Relaxed structures from a DFT study of the reaction Rh(CH2CHCH2)(CO)2* → Rh(CH2CHCH)(CO)2* + H* on Rh(211) precovered with 7.5 O per nm²

They can include metastable forms and reference structures, such as a clean host or a free molecule. Learned potentials proposed many of the starting structures, and made any amorphous part.

A slab (O8Rh72), relaxed in rev-vdW-DF2 with the first 36 atoms held:
80
Lattice="10.4379 0 0 -2.0876 10.227 0 0 0 25" pbc="T T F"
Rh 9.394 0.852 6
Rh 7.307 2.557 6
Rh 5.219 4.261 6
Rh 3.131 5.966 6
Rh 1.044 7.67 6
Rh -1.044 9.375 6
Rh 3.479 0 6.778
Rh 1.392 1.704 6.778
Rh -0.696 3.409 6.778
Rh 7.654 5.114 6.778
Rh 5.567 6.818 6.778
Rh 3.479 8.523 6.778
Rh 5.915 0.852 7.556
Rh 3.827 2.557 7.556
Rh 1.74 4.261 7.556
Rh -0.348 5.966 7.556
Rh 8.002 7.67 7.556
Rh 5.915 9.375 7.556
Rh 0 0 8.334
Rh 8.35 1.704 8.334
Rh 6.263 3.409 8.334
Rh 4.175 5.114 8.334
Rh 2.088 6.818 8.334
Rh 0 8.523 8.334
Rh 2.436 0.852 9.112
Rh 0.348 2.557 9.112
Rh 8.698 4.261 9.112
Rh 6.611 5.966 9.112
Rh 4.523 7.67 9.112
Rh 2.436 9.375 9.112
Rh 6.959 0 9.89
Rh 4.871 1.704 9.89
Rh 2.783 3.409 9.89
Rh 0.696 5.114 9.89
Rh -1.392 6.818 9.89
Rh 6.959 8.523 9.89
Rh 9.394 0.846 10.644
Rh 7.308 2.557 10.619
Rh 3.125 5.954 10.644
Rh 1.036 7.663 10.635
Rh 5.211 4.256 10.651
Rh -1.049 9.379 10.658
Rh 1.394 1.702 11.41
Rh 9.74 3.394 11.424
Rh 7.633 5.115 11.422
Rh 5.573 6.807 11.378
Rh 3.457 8.511 11.437
Rh 1.379 10.225 11.422
Rh 5.912 0.866 12.152
Rh 3.828 2.545 12.193
Rh 1.729 4.263 12.199
Rh -0.354 5.956 12.197
Rh 8.018 7.66 12.183
Rh 5.899 9.354 12.177
Rh 8.319 1.723 13
Rh 6.278 3.386 13.015
Rh 2.09 6.801 12.956
Rh -0.025 8.486 13.003
Rh 8.314 10.195 13.02
Rh 4.141 5.059 13.052
Rh 8.647 4.219 13.675
Rh 4.526 7.651 13.724
Rh 0.278 2.543 13.781
Rh 6.593 5.88 13.834
Rh 2.526 9.337 13.86
Rh 2.442 0.83 14.152
Rh 7.081 0.004 14.444
Rh 4.981 1.787 14.532
Rh 6.926 8.578 14.483
Rh 2.826 3.453 14.555
Rh 0.717 5.206 14.626
Rh 9.036 6.796 14.636
O 0.74 9.192 14.648
O 0.521 0.784 14.706
O 4.765 5.96 14.696
O 1.028 3.518 15.422
O 5.481 0.077 15.486
O 0.244 6.747 15.548
O 7.295 6.952 15.465
O 3.352 1.9 15.613
